Simulation summary

| Formula | Symmetry | Theory | Average DOS within approximately ±0.2 eV of the Fermi level [states/eV per atom] | avg. Fermi velocity v_F [10⁵ m/s] |
|---|---|---|---|---|
| Au1 Sb1 Sn2 | R3m, no. 160 | optB88-vdW | 0.514 | 8.192 |